Computed values

Within ωB97M-V/C-PCM//B3LYP-D4, the attack of the HO₂⁻ anion on the Si-N bond of the silicon nitride model cluster Si(NHSiH₃)₃-NH₂ in aqueous solution, cleaving it with the O-O bond of the anion preserved (3 further explicit waters, etchant at 1 mol/L, associative path) (remark: this method missed its lab check; ωB97M-V's Si-N barriers are far below those from measured etch rates) is found to have a Gibbs free energy of activation ΔG‡ at 25 °C for the greatest climb from the reactants or any previously reached minimum of 45.6 kJ/mol and a log₁₀(k_TST/s⁻¹) per bond (25 °C, [etchant] = 1 M) of 4.8.

H₃PO₄ attack on the Si-O bond of Si(OH)₂-O in the Si(OH)₂O(SiH₂O)₃ ring, a cluster model of SiO₂, in water with H₃O⁺ present (3 further explicit waters, etchant at 1 mol/L, its parts already together, associative path) was studied in r2SCAN-D4/SMD//B3LYP-D4 (remark: this method missed its lab check), where its Gibbs free energy of activation ΔG‡ at 25 °C for the greatest climb from the reactants or any previously reached minimum equals 67.1 kJ/mol and its per-bond log10 TST rate (rate in s⁻¹) for 1 M preassociated etchant at T = 25 °C equals 1.0.

Within LC-ωPBE-D3(BJ)/SMD//B3LYP-D4, cleavage of the Si–O bond of Si(CH₃)₂(OH)–OSi(OH)₃ in water by HO₂⁻ acting without breaking its own O–O bond (cluster model of a low-k organosilicate dielectric) (3 further explicit waters, etchant at 1 mol/L, associative path) (remark: this method missed its lab check) is found to have a Gibbs free energy of activation ΔG‡ at 25 °C for the greatest climb from the reactants or any previously reached minimum of 68.2 kJ/mol and a log₁₀(k_TST/s⁻¹) per bond (25 °C, [etchant] = 1 M) of 0.8.

the cleavage of the Al–N bond by H₃PO₄ in water for the AlCl₂(H₂O)-NH₂ cluster model of AlN (3 further explicit waters, etchant at 1 mol/L, a path on which the metal first binds the new group) was studied in LC-ωPBE-D3(BJ)/SMD//B3LYP-D4 (remark: this method missed its lab check; the metal has fewer neighbors than in many solids, so may react far more easily than its film; the metal may hold too few waters; ωB97M-V's barriers on metals are below measured ones), where its Gibbs free energy of activation ΔG‡ at 25 °C for the greatest climb from the reactants or any previously reached minimum equals 66.1 kJ/mol and its log₁₀(k_TST/s⁻¹) per bond (25 °C, [etchant] = 1 M) equals 1.2.

Within DLPNO-CCSD(T)/CBS//B3LYP-D4 plus ωB97M-V/SMD solvation, the oxidation of Si(OH)₂F-CH₂SiH₃ at its Si-C bond by HO₂⁻ ion in water (cluster model of SiC or SiCO) (3 further explicit waters, etchant at 1 mol/L, multistep oxidation) (remark: this method missed its lab check) is found to have a Gibbs free energy of activation ΔG‡ at 25 °C for the greatest climb from the reactants or any previously reached minimum of 102.4 kJ/mol and a log₁₀(k_TST/s⁻¹) per bond (25 °C, [etchant] = 1 M) of -5.1.

Within LC-ωPBE-D3(BJ)/SMD//B3LYP-D4, the aqueous cleavage of the Sn-O bond of Sn(CH3)(OH)2-OSn(OH)2CH3 (a cluster model of a tin-oxo resist) by Cl⁻ (3 further explicit waters, etchant at 1 mol/L, a path on which the metal first binds the new group) (remark: this method missed its lab check; the metal has fewer neighbors than in many solids, so may react far more easily than its film; the metal may hold too few waters; ωB97M-V's barriers on metals are below measured ones; forms with a further bridge, which can be much lower, were left out) is found to have a Gibbs free energy of activation ΔG‡ at 25 °C for the greatest climb from the reactants or any previously reached minimum of 26.0 kJ/mol and a log₁₀(k_TST/s⁻¹) per bond (25 °C, [etchant] = 1 M) of 8.2.

Within PBE0-D3(BJ)/SMD//B3LYP-D4, the aqueous oxidation of the Ge-Si bond of Ge(SiH3)(OH)2-SiH3 (a cluster model of SiGe) by H2O2 (1 further explicit water, etchant at 1 mol/L, multistep oxidation) (remark: this method missed its lab check; ωB97M-V's barriers for Ge and SiGe are far above those from measured etch rates) is found to have a Gibbs free energy of activation ΔG‡ at 25 °C for the greatest climb from the reactants or any previously reached minimum of 89.1 kJ/mol and a log₁₀(k_TST/s⁻¹) per bond (25 °C, [etchant] = 1 M) of -2.8.

Within LC-ωPBE-D3(BJ)/SMD//B3LYP-D4, aqueous Si–N bond cleavage in Si(NH₂)₃-NH₂ (Si3N4 cluster model) by H2O with the assistance of HF (3 further explicit waters, etchant at 1 mol/L, associative path) (remark: this method missed its lab check; another of the molecules may react from a side branch more easily; ωB97M-V's Si-N barriers are far below those from measured etch rates) is found to have a Gibbs free energy of activation ΔG‡ at 25 °C for the greatest climb from the reactants or any previously reached minimum of 46.5 kJ/mol and a log₁₀(k_TST/s⁻¹) per bond (25 °C, [etchant] = 1 M) of 4.7.

Within ωB97M-V/SMD//B3LYP-D4, the wet-etch reaction in which aqueous OH⁻ breaks the Si-Si bond of silicon modeled as a SiF₃-SiH₂SiH₃ cluster (3 further explicit waters, etchant at 1 mol/L, associative path) (remark: this method missed its lab check) is found to have a Gibbs free energy of activation ΔG‡ at 25 °C for the greatest climb from the reactants or any previously reached minimum of 61.6 kJ/mol and a log₁₀(k_TST/s⁻¹) per bond (25 °C, [etchant] = 1 M) of 2.0.

Within ωB97M-V/C-PCM//B3LYP-D4, the Si etch reaction in which HF₂⁻(aq) accompanied by NH₄⁺(aq) cleaves the Si-Si bond of the model cluster Si(SiH₃)₃-SiH₃ (3 further explicit waters, etchant at 1 mol/L, its parts already together, direct path with no adduct) (remark: this method missed its lab check) is found to have a Gibbs free energy of activation ΔG‡ at 25 °C for the greatest climb from the reactants or any previously reached minimum of 143.4 kJ/mol and a per-bond log10 TST rate (rate in s⁻¹) for 1 M preassociated etchant at T = 25 °C of -12.3.

HCl etching of the Sn-O bond of the Sn(OH)₃-OIn(OH)₂(H₂O) cluster (model of an In, Ga, Zn or Sn oxide, e.g. IGZO or ITO) in water (3 further explicit waters, etchant at 1 mol/L, its parts already together, a path on which the metal first binds the new group) was studied in LC-ωPBE-D3(BJ)/SMD//B3LYP-D4 (remark: this method missed its lab check; the metal has fewer neighbors than in many solids, so may react far more easily than its film; the metal may hold too few waters; ωB97M-V's barriers on metals are below measured ones; forms with a further bridge, which can be much lower, were left out), where its Gibbs free energy of activation ΔG‡ at 25 °C for the greatest climb from the reactants or any previously reached minimum equals 51.1 kJ/mol and its per-bond log10 TST rate (rate in s⁻¹) for 1 M preassociated etchant at T = 25 °C equals 3.8.

the aqueous oxidation of the Si-H bond of Si(SiH3)F2-H (a cluster model of silicon) by ClO⁻ (3 further explicit waters, etchant at 1 mol/L, multistep oxidation) was studied in PBE0-D3(BJ)/SMD//B3LYP-D4 (remark: this method missed its lab check; only the oxidant's O transfer was searched, and its Cl transfer may be much faster), where its Gibbs free energy of activation ΔG‡ at 25 °C for the greatest climb from the reactants or any previously reached minimum equals 48.8 kJ/mol and its log₁₀(k_TST/s⁻¹) per bond (25 °C, [etchant] = 1 M) equals 4.2.

aqueous Si-Sn oxidation by CH3CO3H (SiGeSn cluster model: SiH₃-SnH₃) (3 further explicit waters, etchant at 1 mol/L, an alternative to the lowest path found, one-step oxidation) was studied in ωB97M-V/C-PCM//B3LYP-D4 (remark: this method missed its lab check), where its Gibbs free energy of activation ΔG‡ at 25 °C for the greatest climb from the reactants or any previously reached minimum equals 117.1 kJ/mol.

Within PBE0-D3(BJ)/SMD//B3LYP-D4, the aqueous cleavage of the Si-N bond of Si(SiH3)(NH2)2-NHSiH3 (a cluster model of silicon-rich nitride) by HF with H3O⁺ (3 further explicit waters, etchant at 1 mol/L, its parts already together, a second alternative to the lowest path found, associative path) (remark: this method missed its lab check; rough, as a constrained structure stands in for a saddle; ωB97M-V's Si-N barriers are far below those from measured etch rates) is found to have a Gibbs free energy of activation ΔG‡ at 25 °C for the greatest climb from the reactants or any previously reached minimum of 46.1 kJ/mol.

scission of the Si–P linkage in SiF₃–PH₂ (cluster representing Si:P) by the HF₂⁻ anion in water (3 further explicit waters, etchant at 1 mol/L, associative path) was studied in ωB97M-V/SMD//B3LYP-D4 (remark: this method missed its lab check; rough, as its top isn't a saddle), where its Gibbs free energy of activation ΔG‡ at 25 °C for the greatest climb from the reactants or any previously reached minimum equals 33.3 kJ/mol and its log₁₀(k_TST/s⁻¹) per bond (25 °C, [etchant] = 1 M) equals 7.0.

the cleavage of the Sn–O bond by aqueous F⁻ in the Sn(OH)F₂-OSn(OH)₃ cluster model of SnO₂ (3 further explicit waters, etchant at 1 mol/L, an alternative to the lowest path found, a path on which the metal first binds the new group) was studied in ωB97M-V/SMD//B3LYP-D4 (remark: this method missed its lab check; the metal has fewer neighbors than in many solids, so may react far more easily than its film; the metal may hold too few waters; ωB97M-V's barriers on metals are below measured ones; forms with a further bridge, which can be much lower, were left out), where its Gibbs free energy of activation ΔG‡ at 25 °C for the greatest climb from the reactants or any previously reached minimum equals 68.5 kJ/mol.